Simulation summary

Within DFT (r2SCAN), La2Ir3Ga5 (Ibam) is found to have an Ir–Ga nearest-neighbor distance of 2.49 Å and a La–Ga nearest-neighbor distance of 3.12 Å.

LaIrPtGa₅ (Imm2, orthorhombic) was studied in DFT (r2SCAN), where its Ir–Ga nearest-neighbor distance equals 2.37 Å, its Pt–Ga nearest-neighbor distance equals 2.39 Å and its La–Pt nearest-neighbor distance equals 3.31 Å.

Within DFT (r2SCAN), HfPd₆Cu₅ (Cmmm, orthorhombic) is found to have a Pd–Cu nearest-neighbor distance of 2.59 Å and a Hf–Pd nearest-neighbor distance of 2.68 Å.

Within DFT (r2SCAN), Zr3Mn7Fe2 (R-3m) is found to have a Mn–Fe nearest-neighbor distance of 2.46 Å, a shortest Mn–Mn bond length of 2.51 Å, a Zr–Fe nearest-neighbor distance of 2.93 Å and a Zr–Mn nearest-neighbor distance of 2.98 Å.

Within DFT (r2SCAN), Cs₃GdV₂O₈ (P3̄m1, trigonal) is found to have a V–O nearest-neighbor distance of 1.66 Å, a Gd–O nearest-neighbor distance of 2.31 Å and a Cs–O nearest-neighbor distance of 2.92 Å.

Ba₂Pd₅P (I4mm, tetragonal) was studied in DFT (r2SCAN), where its Pd–P nearest-neighbor distance equals 2.34 Å and its Ba–Pd nearest-neighbor distance equals 3.03 Å.

BaCu₄As₂ (R3̄m, rhombohedral) was studied in DFT (r2SCAN), where its Cu–As nearest-neighbor distance equals 2.43 Å and its Ba–As nearest-neighbor distance equals 3.29 Å.

Within DFT (r2SCAN), Ni₃Bi₄ (C2/m, monoclinic) is found to have a Ni–Bi nearest-neighbor distance of 2.63 Å and a shortest Ni–Ni bond length of 2.65 Å.

Mn₄Co₈Ga₃Ge (R3̄m, rhombohedral) was studied in DFT (r2SCAN), where its Co–Ge nearest-neighbor distance equals 2.43 Å, its Mn–Co nearest-neighbor distance equals 2.43 Å and its Co–Ga nearest-neighbor distance equals 2.46 Å.

Within r2SCAN+rVV10, K₃USb₂Se₆ (C2/m, monoclinic) is found to have a Sb–Se nearest-neighbor distance of 2.91 Å, a U–Se nearest-neighbor distance of 2.95 Å and a K–Se nearest-neighbor distance of 3.26 Å.

Within DFT (r2SCAN), Rh5Pt (P4/mmm) is found to have a shortest Rh–Rh bond length of 2.67 Å and a shortest Pt–Pt bond length of 2.70 Å.

Ti₂TaNi₉ (P4/mmm, tetragonal) was studied in DFT (r2SCAN), where its Ti–Ni nearest-neighbor distance equals 2.51 Å, its shortest Ni–Ni bond length equals 2.53 Å and its Ta–Ni nearest-neighbor distance equals 2.54 Å.

MgNiZn₄ (Pmma, orthorhombic) was studied in DFT (r2SCAN), where its Ni–Zn nearest-neighbor distance equals 2.45 Å and its Mg–Ni nearest-neighbor distance equals 2.67 Å.

AgTi₂Se₄ (P2/m, monoclinic) was studied in DFT (r2SCAN), where its Ti–Se nearest-neighbor distance equals 2.57 Å and its Ag–Se nearest-neighbor distance equals 2.75 Å.

Within DFT (r2SCAN), Eu₅SiO₄Cl₆ (C2/c, monoclinic) is found to have a Si–O nearest-neighbor distance of 1.63 Å, a Eu–O nearest-neighbor distance of 2.42 Å and a Eu–Cl nearest-neighbor distance of 2.85 Å.

CaAgGa (P6̄m2, hexagonal) was studied in DFT (r2SCAN), where its Ag–Ga nearest-neighbor distance equals 2.66 Å and its Ca–Ag nearest-neighbor distance equals 3.22 Å.